Calculated properties

a-SiO$_2$ with a surface OH coverage of 4.1 per nm², bis(tert-butylimido)bis(dimethylamido)molybdenum adsorbed on a full inhibitor layer of bis(dimethylamino)dimethylsilane (bound by SiMe2(NMe2)2 + H* → SiC4H12N* + C2H7N; 2.1 per nm²), less one molecule per cell,, at a gas pressure of 10 Pa, in a 1.45 nm² simulation cell | transition-state theory on HSE06-D3(BJ)//r2SCAN+rVV10 (remark: not checked against measurements; one patch of a glass that a learned potential made; the reference layer relaxed to a lower form; the slab has a lower form; with estimated vibrations) | common logarithm of the fraction of sites occupied by the intact molecule at equilibrium at 250 °C, disregarding reactions: -7.1